Relaxed structures from a DFT study of these cases:
- N on O's site with added H near the interface of amorphous Al2O3 on β-Ga2O3(-201)
- N on O's site near the interface of amorphous Al2O3 on β-Ga2O3(-201)

They can include metastable forms and reference structures, such as a clean host or a free molecule. Learned potentials proposed many of the starting structures, and made any amorphous part.

A periodic cell (Al48Ga60HNO161), relaxed in r2SCAN:
271
Lattice="10.5862 0 0 0.3246 10.5813 0 0 0 25.3893" pbc="T T T"
Al 0.463 9.928 0.029
Ga 5.971 8.675 0.126
Ga 3.683 6.649 0.221
Ga 9.88 2.248 0.348
Ga 7.83 0.14 0.421
Ga 1.694 4.228 0.447
O 3.384 4.848 0.819
O 5.452 6.934 0.782
O 7.61 9.068 1.029
O 0.988 2.662 1.081
O 0.405 5.51 1.068
O 4.766 9.947 1.1
O 9.594 0.463 1.175
O 3.884 1.905 1.237
O 6.206 4.014 1.159
O 8.392 6.129 1.159
O 6.653 1.43 1.258
O 2.612 7.688 1.278
O 10.494 8.486 1.302
O 1.852 10.423 1.308
O 8.811 3.384 1.399
Ga 6.461 5.876 2.022
Ga 4.345 3.755 2.09
Ga 2.082 1.594 2.228
Ga 1.045 7.179 2.243
Ga 8.696 8.017 2.18
Ga 3.216 9.268 2.165
Ga 5.071 0.787 2.422
Ga 7.273 2.893 2.483
Ga 9.384 4.941 2.479
Ga 10.849 10.105 2.628
O 4.943 5.303 3.128
O 2.767 3.204 3.159
O 7.127 7.353 3.15
O 3.318 0.376 3.292
O 5.508 2.519 3.333
O 9.902 6.712 3.251
O 7.67 4.633 3.355
O 2.081 6.021 3.421
O 4.294 8.178 3.41
O 1.497 8.823 3.4
O 9.265 9.438 3.446
O 0.636 1.07 3.482
O 6.464 10.244 3.497
O 8.336 1.754 3.584
O 10.531 3.919 3.557
Ga 3.79 6.488 3.96
Ga 5.993 8.527 4.011
Ga 7.801 0.093 4.149
Ga 10.016 2.257 4.146
Ga 1.666 4.351 4.071
Ga 9.759 6.889 5.125
Ga 3.192 0.518 5.152
Ga 5.385 2.643 5.199
Ga 7.567 4.766 5.209
Ga 1.389 8.947 5.244
O 4.897 0.949 5.696
O 7.087 3.075 5.737
O 9.278 5.21 5.705
O 0.86 7.27 5.73
O 3.076 9.424 5.742
O 4.226 3.841 5.934
O 1.501 4.484 5.933
O 6.413 5.959 5.942
O 3.671 6.601 5.864
O 8.611 8.061 5.935
O 5.866 8.703 5.891
O 7.693 0.254 5.983
O 2.068 1.714 5.964
O 9.883 2.39 5.987
O 10.802 10.163 5.961
Ga 4.857 5.377 6.944
Ga 4.104 8.346 6.939
Ga 0.503 1.13 6.981
Ga 8.116 2.024 7.019
Ga 2.692 3.246 6.98
Ga 10.301 4.146 6.968
Ga 1.905 6.23 6.956
Ga 7.06 7.491 6.953
Ga 9.241 9.596 6.979
Ga 6.258 10.477 6.956
O 9.338 0.765 7.983
O 6.534 1.44 7.962
O 0.926 2.9 7.989
O 8.74 3.598 7.971
O 3.109 5.022 7.988
O 0.356 5.658 8.002
O 5.281 7.121 7.974
O 2.532 7.777 7.956
O 7.464 9.229 7.977
O 4.719 9.886 7.968
O 1.55 0.066 8.212
O 3.742 2.192 8.211
O 5.89 4.315 8.207
O 8.089 6.427 8.201
O 10.282 8.517 8.196
Ga 3.252 0.507 8.75
Ga 5.436 2.636 8.811
Ga 7.573 4.759 8.783
Ga 9.781 6.85 8.781
Ga 1.385 8.964 8.76
Ga 0.791 3.034 9.842
Ga 5.172 7.26 9.841
Ga 7.354 9.375 9.839
Ga 9.16 0.942 9.858
Ga 2.977 5.154 9.857
O 0.307 1.362 10.424
O 2.477 3.479 10.417
O 4.66 5.601 10.448
O 6.855 7.707 10.424
O 9.055 9.788 10.389
N 7.982 2.151 10.547
O 3.115 0.639 10.613
O 10.24 4.238 10.649
O 7.448 4.982 10.646
O 9.671 6.996 10.648
O 4 8.443 10.615
O 1.256 9.091 10.623
O 6.162 10.558 10.586
O 5.234 2.801 10.661
O 1.823 6.337 10.673
Ga 8.602 3.645 11.461
Ga 1.364 0.271 11.585
Ga 6.519 1.527 11.562
Ga 3.545 2.418 11.643
Ga 10.078 8.737 11.635
Ga 4.641 9.993 11.615
Ga 5.683 4.543 11.722
Ga 0.246 5.772 11.686
Ga 7.88 6.649 11.698
Ga 2.453 7.878 11.65
O 1.986 1.801 12.632
O 10.71 10.303 12.615
O 4.723 1.174 12.697
O 4.111 3.966 12.693
O 6.315 6.092 12.715
O 8.528 8.184 12.669
O 2.865 9.621 12.661
O 6.905 3.368 12.753
O 9.124 5.448 12.76
O 0.679 7.556 12.781
O 5.663 8.928 12.844
O 7.482 0.45 12.874
O 1.291 4.7 12.88
O 9.664 2.67 13.013
O 3.447 6.873 12.963
Ga 9.188 0.84 13.343
Ga 0.924 3.013 13.424
Ga 7.35 9.344 13.419
Ga 2.968 5.18 13.463
Ga 5.149 7.287 13.467
H 9.202 3.168 13.795
Al 2.785 9.749 14.427
Al 4.659 1.224 14.49
Al 6.823 3.414 14.522
Al 9.13 5.557 14.562
Al 0.559 7.664 14.59
O 4.439 10.173 14.944
O 6.275 1.786 15.005
O 8.585 3.852 14.96
O 10.761 5.998 15.119
O 1.292 0.265 15.151
O 9.09 0.996 15.182
O 0.747 2.929 15.242
O 5.65 4.567 15.235
O 2.157 8.256 15.16
O 2.867 5.064 15.275
O 7.998 6.69 15.32
O 5.315 7.397 15.318
O 7.258 9.497 15.267
O 3.52 2.324 15.352
O 9.979 8.774 15.399
Al 6.416 6.113 15.95
Al 1.872 1.721 16.024
Al 7.29 0.698 16.116
Al 4.051 3.912 16.107
Al 5.551 9.073 16.161
Al 10.502 10.367 16.174
Al 9.659 2.728 16.263
Al 1.352 5.173 16.448
Al 8.452 8.31 16.429
O 7.97 2.316 17.024
Al 2.337 8.322 16.963
O 5.64 0.139 17.064
O 0.101 1.383 17.141
O 10.46 4.188 17.192
O 8.709 10.232 17.241
O 1.502 6.793 17.346
O 6.737 8.071 17.337
O 3.944 9.06 17.262
O 2.635 4.172 17.436
O 6.951 5.247 17.388
O 1.034 9.469 17.454
O 2.602 1.044 17.56
O 5.089 3.525 17.671
O 9.308 7.204 17.705
Al 4.091 0.147 17.923
Al 6.972 3.414 18.092
Al 1.073 0.431 18.3
Al 8.222 5.943 18.37
Al 3.801 4.111 18.73
Al 0.329 7.426 18.695
Al 7.785 0.513 18.839
Al 10.215 4.104 18.933
O 8.462 4.252 18.999
Al 6.617 8.257 19.116
O 6.63 1.905 19.152
O 10.7 5.747 19.558
O 2.097 7.901 19.627
O 4.371 0.438 19.67
O 4.168 5.558 19.662
O 7.478 6.797 19.724
O 4.915 8.334 19.712
O 7.539 9.614 19.715
O 9.143 0.679 19.894
O 0.466 2.866 19.858
O 10.296 8.582 19.928
O 1.168 0.165 19.966
O 3.485 2.93 20.004
Al 3.6 7.17 20.121
Al 5.22 2.06 20.277
Al 1.939 3.059 20.828
Al 4.412 9.707 20.801
Al 10.525 1.266 20.913
Al 1.228 9.095 20.862
Al 9.055 9.592 20.881
O 5.817 3.712 20.963
Al 5.029 5.29 21.339
Al 0.326 5.817 21.31
Al 7.986 6.486 21.4
O 1.664 4.653 21.672
O 9.242 5.23 21.837
O 4.086 6.852 21.803
O 2.915 9.418 21.773
O 8.644 8.022 21.932
O 10.6 10.23 21.927
O 5.403 1.466 21.973
O 1.57 1.815 21.961
O 0.905 7.321 22.004
O 6.406 6.229 22.077
O 5.547 9.307 22.084
O 9.494 2.201 22.236
O 8.144 10.544 22.317
Al 6.161 0.06 22.749
Al 5.611 3.125 22.765
O 4.29 4.395 22.761
Al 5.483 7.633 22.831
Al 8.893 3.727 22.899
Al 9.258 0.639 23.223
Al 2.651 4.75 23.174
O 7.195 3.696 23.492
Al 3.104 9.402 23.565
Al 1.739 1.71 23.686
Al 0.981 7.361 23.74
Al 8.626 8.276 23.685
O 6.917 7.95 23.994
O 3.059 0.523 24.104
O 2.064 3.398 24.154
O 2.197 6.125 24.214
O 9.868 7.027 24.241
O 4.269 8.15 24.189
O 1.526 8.944 24.262
O 0.237 1.018 24.359
O 5.275 2.408 24.408
O 9.76 4.136 24.406
O 9.413 9.716 24.402
O 6.202 10.488 24.502
O 8.261 1.661 24.674
Al 4.494 0.961 25.15
Al 6.823 2.873 25.153
Al 9.587 5.643 25.299

A periodic cell (Al48Ga60HNO161), relaxed in r2SCAN:
271
Lattice="10.5862 0 0 0.3246 10.5813 0 0 0 25.3893" pbc="T T T"
Al 0.453 9.933 0.023
Ga 5.963 8.679 0.118
Ga 3.67 6.657 0.211
Ga 9.87 2.254 0.341
Ga 7.821 0.142 0.413
Ga 1.681 4.235 0.437
O 3.37 4.855 0.819
O 5.44 6.94 0.782
O 7.596 9.075 1.033
O 0.975 2.672 1.082
O 0.389 5.515 1.069
O 4.756 9.95 1.1
O 9.584 0.467 1.173
O 3.872 1.909 1.234
O 6.197 4.017 1.155
O 8.38 6.133 1.157
O 6.644 1.431 1.261
O 2.602 7.691 1.279
O 10.48 8.49 1.305
O 1.841 10.428 1.309
O 8.804 3.384 1.404
Ga 6.45 5.881 2.016
Ga 4.333 3.759 2.081
Ga 2.07 1.6 2.225
Ga 1.031 7.185 2.24
Ga 8.683 8.023 2.18
Ga 3.205 9.274 2.161
Ga 5.061 0.789 2.413
Ga 7.263 2.895 2.477
Ga 9.375 4.945 2.472
Ga 10.835 10.111 2.625
O 4.933 5.306 3.126
O 2.756 3.208 3.16
O 7.114 7.358 3.152
O 3.309 0.384 3.294
O 5.495 2.524 3.327
O 9.887 6.715 3.255
O 7.659 4.638 3.35
O 2.065 6.028 3.421
O 4.281 8.186 3.411
O 1.482 8.83 3.401
O 9.25 9.446 3.449
O 0.62 1.077 3.482
O 6.448 10.254 3.506
O 8.319 1.763 3.594
O 10.514 3.928 3.565
Ga 3.777 6.494 3.948
Ga 5.98 8.533 4.009
Ga 10.002 2.263 4.146
Ga 1.652 4.356 4.065
Ga 7.787 0.099 4.153
Ga 9.746 6.888 5.128
Ga 3.183 0.525 5.152
Ga 5.365 2.653 5.185
Ga 7.55 4.776 5.198
Ga 1.376 8.955 5.243
O 4.885 0.964 5.714
O 7.063 3.089 5.736
O 9.255 5.212 5.723
O 0.845 7.278 5.734
O 3.063 9.433 5.744
O 2.043 1.72 5.949
O 4.209 3.845 5.932
O 1.48 4.49 5.929
O 6.402 5.972 5.936
O 3.659 6.608 5.856
O 8.6 8.071 5.933
O 5.855 8.717 5.892
O 7.676 0.271 5.994
O 9.855 2.397 5.995
O 10.784 10.171 5.961
Ga 4.838 5.394 6.926
Ga 7.045 7.508 6.944
Ga 4.095 8.357 6.937
Ga 0.494 1.131 6.981
Ga 8.098 2.031 6.991
Ga 2.657 3.257 6.961
Ga 10.272 4.147 6.989
Ga 1.89 6.234 6.952
Ga 9.233 9.594 6.981
Ga 6.248 10.496 6.976
O 9.323 0.767 7.992
O 6.527 1.479 7.998
O 0.898 2.9 7.99
O 8.692 3.59 8.005
O 3.096 5.022 7.979
O 0.341 5.66 7.998
O 5.276 7.131 7.968
O 2.529 7.774 7.95
O 7.458 9.246 7.985
O 4.712 9.896 7.973
O 1.541 0.052 8.199
O 3.687 2.185 8.188
O 5.872 4.339 8.195
O 8.088 6.457 8.195
O 10.28 8.521 8.202
Ga 3.23 0.498 8.764
Ga 5.348 2.672 8.765
Ga 7.549 4.816 8.779
Ga 9.783 6.855 8.795
Ga 1.388 8.952 8.773
H 7.674 2.486 9.714
Ga 5.174 7.249 9.839
Ga 9.262 0.841 9.865
Ga 0.796 3.03 9.855
Ga 2.983 5.147 9.852
Ga 7.36 9.353 9.853
O 0.365 1.323 10.394
O 2.499 3.461 10.395
O 4.674 5.582 10.428
O 6.868 7.674 10.413
O 9.069 9.747 10.402
O 3.136 0.629 10.622
N 8.049 2.1 10.57
O 5.28 2.776 10.633
O 10.237 4.237 10.624
O 4.007 8.433 10.607
O 1.267 9.077 10.63
O 6.185 10.547 10.6
O 7.467 4.905 10.651
O 1.831 6.334 10.653
O 9.673 6.973 10.658
Ga 1.375 0.266 11.638
Ga 6.489 1.508 11.629
Ga 8.679 3.646 11.645
Ga 4.651 9.971 11.616
Ga 3.541 2.408 11.655
Ga 5.702 4.525 11.71
Ga 0.268 5.751 11.677
Ga 7.891 6.62 11.705
Ga 2.464 7.861 11.654
Ga 10.096 8.712 11.674
O 2.002 1.802 12.643
O 10.715 10.275 12.624
O 4.749 1.167 12.701
O 6.922 3.309 12.739
O 4.13 3.953 12.663
O 6.325 6.065 12.702
O 8.532 8.157 12.668
O 2.886 9.601 12.665
O 7.535 0.435 12.83
O 9.724 2.563 12.828
O 9.12 5.399 12.763
O 0.691 7.523 12.782
O 5.687 8.906 12.83
O 1.303 4.672 12.851
O 3.465 6.841 12.944
Ga 9.231 0.887 13.357
Ga 0.829 2.992 13.39
Ga 7.374 9.343 13.411
Ga 2.97 5.145 13.456
Ga 5.162 7.267 13.463
Al 2.797 9.727 14.436
Al 4.674 1.208 14.506
Al 6.885 3.378 14.529
Al 9.139 5.484 14.588
Al 0.566 7.633 14.597
O 4.456 10.15 14.935
O 6.301 1.754 14.994
O 1.3 0.243 15.141
O 8.546 3.864 15.074
O 0.189 5.965 15.11
O 9.089 0.977 15.189
O 0.743 2.915 15.22
O 5.665 4.526 15.208
O 2.169 8.23 15.155
O 3.531 2.304 15.348
O 2.882 5.046 15.265
O 8.014 6.669 15.309
O 5.334 7.37 15.309
O 7.268 9.485 15.252
O 9.99 8.749 15.393
Al 6.433 6.066 15.918
Al 1.861 1.712 16.006
Al 7.308 0.668 16.11
Al 4.065 3.892 16.094
Al 9.642 2.727 16.211
Al 5.565 9.05 16.159
Al 10.5 10.348 16.175
Al 1.358 5.147 16.44
Al 8.461 8.287 16.42
Al 2.344 8.303 16.961
O 5.649 0.123 17.059
O 0.111 1.37 17.123
O 7.973 2.245 17.071
O 10.475 4.17 17.183
O 8.726 10.192 17.231
O 1.505 6.776 17.34
O 6.748 8.072 17.332
O 3.951 9.044 17.253
O 2.644 4.16 17.425
O 6.928 5.24 17.391
O 2.609 1.031 17.543
O 1.042 9.451 17.45
O 5.091 3.506 17.662
O 9.31 7.184 17.698
Al 4.097 0.136 17.912
Al 6.971 3.396 18.088
Al 1.081 0.423 18.283
Al 8.208 5.935 18.359
Al 3.806 4.104 18.719
Al 0.326 7.414 18.684
Al 7.79 0.534 18.809
Al 10.214 4.096 18.915
O 8.46 4.246 18.985
Al 6.623 8.264 19.106
O 6.618 1.907 19.168
O 10.701 5.738 19.552
O 2.099 7.898 19.621
O 4.364 0.433 19.664
O 4.169 5.551 19.657
O 7.478 6.798 19.716
O 4.919 8.33 19.708
O 7.539 9.627 19.699
O 9.138 0.682 19.886
O 0.46 2.864 19.857
O 10.294 8.577 19.918
O 1.163 0.165 19.953
O 3.482 2.929 20
Al 3.603 7.165 20.109
Al 5.209 2.055 20.278
Al 1.935 3.059 20.819
Al 1.224 9.095 20.846
Al 4.406 9.703 20.792
Al 10.521 1.268 20.898
Al 9.049 9.598 20.859
O 5.809 3.71 20.97
Al 5.024 5.289 21.336
Al 0.322 5.813 21.3
Al 7.981 6.488 21.39
O 1.659 4.65 21.669
O 9.236 5.232 21.835
O 4.081 6.852 21.797
O 2.907 9.418 21.766
O 8.637 8.026 21.921
O 10.593 10.233 21.917
O 5.387 1.466 21.977
O 1.566 1.815 21.955
O 0.898 7.317 21.998
O 6.402 6.231 22.072
O 5.536 9.307 22.083
O 9.489 2.204 22.234
O 8.135 10.543 22.315
Al 6.152 0.06 22.744
Al 5.601 3.127 22.762
O 4.284 4.402 22.766
Al 5.476 7.633 22.823
Al 8.885 3.73 22.893
Al 9.253 0.639 23.209
Al 2.643 4.751 23.169
O 7.187 3.698 23.491
Al 3.095 9.402 23.555
Al 1.731 1.712 23.678
Al 0.97 7.363 23.731
Al 8.617 8.284 23.67
O 6.909 7.954 23.991
O 3.048 0.523 24.101
O 2.055 3.399 24.151
O 2.183 6.124 24.214
O 9.857 7.034 24.237
O 4.259 8.149 24.186
O 1.517 8.945 24.26
O 0.229 1.02 24.357
O 5.265 2.412 24.408
O 9.748 4.138 24.407
O 9.404 9.721 24.4
O 6.192 10.491 24.501
O 8.251 1.666 24.675
Al 4.482 0.965 25.143
Al 6.814 2.877 25.146
Al 9.574 5.651 25.293

A periodic cell (Al48Ga60HNO161, charge +3, net moment 1 μB), relaxed in HSE06:
271
Lattice="10.5862 0 0 0.3246 10.5813 0 0 0 25.3893" pbc="T T T"
Al 0.471 9.95 0.012
Ga 5.979 8.689 0.104
Ga 3.681 6.665 0.182
Ga 9.891 2.271 0.333
Ga 7.851 0.143 0.423
Ga 1.698 4.246 0.41
O 3.381 4.864 0.822
O 5.449 6.951 0.777
O 1.001 2.688 1.087
O 0.402 5.523 1.071
O 7.601 9.088 1.057
O 4.778 9.944 1.124
O 9.609 0.474 1.188
O 3.902 1.91 1.241
O 6.232 4.005 1.157
O 8.395 6.116 1.169
O 6.667 1.41 1.302
O 2.626 7.679 1.289
O 10.492 8.497 1.331
O 1.865 10.43 1.316
O 8.86 3.36 1.472
Ga 6.465 5.88 1.968
Ga 4.348 3.763 2.06
Ga 3.224 9.273 2.13
Ga 2.1 1.604 2.203
Ga 1.05 7.175 2.212
Ga 8.709 8.027 2.167
Ga 5.095 0.785 2.394
Ga 7.285 2.892 2.466
Ga 9.392 4.946 2.468
Ga 10.862 10.105 2.615
O 4.961 5.306 3.111
O 7.145 7.337 3.138
O 2.793 3.204 3.171
O 3.35 0.391 3.303
O 9.905 6.718 3.258
O 5.534 2.516 3.356
O 7.691 4.605 3.392
O 2.077 6.045 3.445
O 4.282 8.195 3.431
O 1.511 8.835 3.403
O 0.659 1.072 3.483
O 9.27 9.46 3.478
O 10.539 3.961 3.594
O 6.447 10.266 3.581
O 8.316 1.794 3.677
Ga 3.799 6.49 3.908
Ga 6.002 8.512 3.923
Ga 1.685 4.361 4.037
Ga 7.806 0.114 4.146
Ga 10.04 2.276 4.065
Ga 3.236 0.521 5.129
Ga 9.785 6.885 5.107
Ga 5.411 2.648 5.184
Ga 7.602 4.74 5.214
Ga 1.429 8.948 5.221
O 4.923 0.978 5.8
O 9.287 5.227 5.764
O 0.862 7.298 5.767
O 3.098 9.455 5.801
O 9.954 2.396 5.95
O 7.072 3.076 5.891
O 1.53 4.495 5.928
O 3.689 6.606 5.859
O 5.87 8.64 5.861
O 2.139 1.707 5.994
O 4.271 3.838 5.957
O 6.453 5.934 5.965
O 8.631 8.056 5.954
O 10.829 10.156 5.965
O 7.636 0.318 6.054
Ga 6.241 10.269 6.752
Ga 0.571 1.123 6.925
Ga 8.308 2.067 6.907
Ga 4.874 5.397 6.911
Ga 1.933 6.238 6.933
Ga 7.106 7.428 6.949
Ga 4.098 8.308 6.932
Ga 2.711 3.277 6.952
Ga 10.37 4.174 6.961
Ga 9.29 9.561 6.954
O 9.345 0.751 7.922
O 0.95 2.896 7.986
O 8.824 3.573 8.013
O 3.138 5.023 7.985
O 0.414 5.658 8.033
O 5.301 7.158 7.977
O 2.562 7.773 7.975
O 7.475 9.245 7.963
O 4.803 9.966 8.027
O 1.542 0.065 8.221
O 3.802 2.213 8.199
O 5.935 4.396 8.224
O 8.137 6.426 8.244
O 10.297 8.523 8.233
Ga 3.21 0.559 8.73
Ga 7.653 4.752 8.808
Ga 9.839 6.838 8.811
Ga 1.414 8.949 8.782
O 6.908 1.837 8.898
Ga 5.273 2.903 8.957
H 5.574 10.327 9.534
Ga 9.241 0.785 9.759
Ga 0.72 3.071 9.834
Ga 2.919 5.17 9.841
Ga 5.127 7.232 9.843
Ga 7.457 9.176 9.816
N 7.548 1.714 10.065
O 0.239 1.376 10.392
O 2.434 3.481 10.383
O 4.626 5.564 10.423
O 6.851 7.58 10.403
O 9.069 9.731 10.397
O 6.055 10.329 10.395
O 3.117 0.64 10.607
O 3.969 8.414 10.627
O 1.253 9.102 10.637
O 10.167 4.261 10.661
O 7.456 4.789 10.684
O 1.797 6.363 10.655
O 9.653 6.985 10.68
O 5.175 2.835 10.775
Ga 1.308 0.277 11.613
Ga 3.434 2.453 11.694
Ga 0.273 5.803 11.692
Ga 2.431 7.868 11.684
Ga 10.088 8.718 11.708
Ga 4.527 9.947 11.692
Ga 6.376 1.669 11.801
Ga 5.608 4.586 11.771
Ga 7.857 6.675 11.755
Ga 8.679 3.893 11.863
O 1.914 1.812 12.604
O 10.665 10.303 12.605
O 7.494 0.441 12.673
O 4.713 1.138 12.693
O 9.643 2.548 12.717
O 4.062 3.971 12.716
O 6.291 6.086 12.701
O 8.484 8.22 12.652
O 2.833 9.618 12.678
O 6.941 3.3 12.751
O 1.253 4.675 12.849
O 9.087 5.494 12.822
O 0.669 7.545 12.806
O 5.673 8.905 12.788
O 3.441 6.839 12.951
Ga 9.167 0.887 13.349
Ga 0.749 2.997 13.377
Ga 7.325 9.387 13.432
Ga 2.902 5.168 13.511
Ga 5.124 7.292 13.498
Al 2.747 9.74 14.467
Al 4.627 1.204 14.553
Al 6.882 3.388 14.623
Al 9.124 5.549 14.675
Al 0.541 7.667 14.652
O 6.272 1.748 14.925
O 4.415 10.141 14.899
O 8.562 3.904 15.016
O 1.25 0.267 15.123
O 10.766 5.998 15.126
O 9.029 0.973 15.155
O 0.674 2.899 15.181
O 5.655 4.548 15.222
O 2.139 8.251 15.187
O 7.225 9.53 15.246
O 3.487 2.32 15.349
O 2.846 5.059 15.299
O 7.976 6.715 15.329
O 5.311 7.396 15.32
O 9.943 8.777 15.407
Al 1.804 1.724 16.009
Al 6.406 6.104 15.959
Al 7.251 0.707 16.134
Al 4.03 3.901 16.133
Al 9.617 2.769 16.213
Al 5.522 9.079 16.186
Al 10.46 10.378 16.179
Al 1.354 5.189 16.496
Al 8.428 8.317 16.462
O 7.899 2.348 16.943
O 5.572 0.179 17.005
Al 2.304 8.345 17.017
O 0.056 1.402 17.105
O 10.473 4.187 17.176
O 8.665 10.251 17.246
O 6.716 8.113 17.341
O 3.918 9.084 17.253
O 6.916 5.267 17.404
O 1.463 6.813 17.352
O 0.999 9.505 17.441
O 2.554 1.059 17.539
O 2.64 4.196 17.453
O 5.075 3.526 17.666
O 9.278 7.202 17.711
Al 4.048 0.174 17.919
Al 6.954 3.414 18.084
Al 1.025 0.465 18.296
Al 8.202 5.936 18.384
Al 3.805 4.124 18.749
Al 0.297 7.41 18.712
Al 7.768 0.496 18.875
Al 10.205 4.093 18.918
O 8.454 4.235 18.959
O 6.626 1.899 19.132
Al 6.603 8.251 19.133
O 10.668 5.739 19.556
O 2.096 7.915 19.597
O 4.361 0.445 19.657
O 4.162 5.57 19.671
O 7.464 6.79 19.732
O 4.903 8.339 19.713
O 7.529 9.603 19.732
O 0.453 2.855 19.842
O 9.131 0.669 19.907
O 10.293 8.581 19.927
O 1.15 0.173 19.954
O 3.478 2.93 20
Al 3.589 7.18 20.132
Al 5.215 2.062 20.27
Al 1.927 3.053 20.811
Al 1.228 9.105 20.838
Al 4.404 9.715 20.792
Al 10.518 1.263 20.917
O 5.806 3.714 20.949
Al 9.058 9.579 20.889
Al 5.023 5.296 21.338
Al 0.312 5.806 21.307
Al 7.977 6.479 21.408
O 1.652 4.645 21.655
O 9.233 5.221 21.846
O 4.08 6.856 21.81
O 2.904 9.418 21.756
O 1.552 1.816 21.949
O 8.651 8.01 21.925
O 10.596 10.226 21.93
O 5.416 1.467 21.964
O 0.907 7.305 21.993
O 6.397 6.233 22.084
O 5.521 9.318 22.091
O 9.485 2.194 22.249
O 8.142 10.511 22.348
Al 5.604 3.129 22.743
Al 6.153 0.057 22.751
O 4.284 4.395 22.753
Al 5.477 7.639 22.82
Al 8.886 3.723 22.901
Al 2.644 4.755 23.145
Al 9.261 0.634 23.216
O 7.187 3.689 23.48
Al 3.102 9.403 23.543
Al 1.732 1.716 23.666
Al 0.978 7.366 23.722
Al 8.625 8.303 23.663
O 6.918 7.973 23.986
O 3.046 0.526 24.099
O 2.053 3.406 24.136
O 2.188 6.117 24.214
O 9.866 7.045 24.243
O 4.262 8.149 24.192
O 1.529 8.944 24.264
O 0.236 1.029 24.367
O 5.268 2.415 24.402
O 9.731 4.127 24.434
O 9.414 9.729 24.424
O 6.186 10.497 24.51
O 8.255 1.678 24.705
Al 4.482 0.976 25.124
Al 6.818 2.875 25.115
Al 9.588 5.659 25.288
